First-principles data

P solute at the bcc Mo Σ17(530)[001] STGB, 1.15 solute atoms per nm² | PBEsol (remark: the same calculation in r2SCAN missed its lab check) | solute segregation energy from its most stable site in bulk Mo to the most favourable segregation site (negative for exothermic segregation): -1.60 eV